[r²SCAN+rVV10] RuO₄/monoclinic HfO₂(001) adsorption system, bare surface, non-dissociative adsorption, θ = 0.95 nm⁻² (remark: the surface is metastable, as it has a lower form; a bond of the surface opens): deformation energy of the surface = 4.85 eV, deformation energy of the adsorbate = 4.75 eV, interaction energy of the deformed adsorbate and surface = -12.69 eV, nonlocal dispersion term of the adsorption energy = -0.57 eV, zero-point energy change on adsorption = 0.07 eV, highest harmonic wavenumber of the adsorbate = 1045 cm-1
[r²SCAN+rVV10] H2O2 adsorbed on bare bixbyite In2O3(111), coverage 0.56 per nm², intact (remark: at best metastable, as a reacted form is lower in r2SCAN+rVV10): deformation energy of the surface = 0.09 eV, deformation energy of the adsorbate = 0.12 eV, interaction energy of the deformed adsorbate and surface = -1.47 eV, nonlocal dispersion term of the adsorption energy = -0.18 eV, zero-point energy change on adsorption = 0.05 eV, highest harmonic wavenumber of the adsorbate = 3700 cm-1
[r²SCAN+rVV10] OH on vicinal-silanol-terminated α-quartz SiO₂(101̄0) (7.6 silanols per nm²), non-dissociative adsorption, θ = 0.76 nm⁻²: deformation energy of the surface = 0.16 eV, deformation energy of the adsorbate = 0.00 eV, interaction energy of the deformed adsorbate and surface = -0.68 eV, nonlocal dispersion term of the adsorption energy = -0.09 eV, zero-point energy change on adsorption = 0.09 eV, highest harmonic wavenumber of the adsorbate = 3739 cm-1
[r²SCAN+rVV10] SiF4 adsorbed on Si(111), with one Cl on each top Si atom, coverage 0.87 per nm², intact: deformation energy of the surface = 0.00 eV, deformation energy of the adsorbate = 0.00 eV, interaction energy of the deformed adsorbate and surface = -0.19 eV, nonlocal dispersion term of the adsorption energy = -0.13 eV, zero-point energy change on adsorption = 0.01 eV, highest harmonic wavenumber of the adsorbate = 1025 cm-1
[r²SCAN+rVV10] Cl₂ on the clean wurtzite ZnO(101̄0) surface, non-dissociative adsorption, θ = 0.75 nm⁻² (remark: at best metastable, as a reacted form is lower in r2SCAN+rVV10): deformation energy of the surface = 0.18 eV, deformation energy of the adsorbate = 0.13 eV, interaction energy of the deformed adsorbate and surface = -1.17 eV, nonlocal dispersion term of the adsorption energy = -0.19 eV, zero-point energy change on adsorption = 0.02 eV, highest harmonic wavenumber of the adsorbate = 385 cm-1
[r²SCAN+rVV10] CF₂ on GaN(101̄0) with NH₂ on all top Ga sites and H on all top N sites, one per site, non-dissociative adsorption, θ = 1.01 nm⁻² (remark: at best metastable, as a reacted form is lower in r2SCAN+rVV10): deformation energy of the surface = 0.81 eV, deformation energy of the adsorbate = 0.41 eV, interaction energy of the deformed adsorbate and surface = -2.44 eV, nonlocal dispersion term of the adsorption energy = -0.19 eV, zero-point energy change on adsorption = 0.08 eV, highest harmonic wavenumber of the adsorbate = 1109 cm-1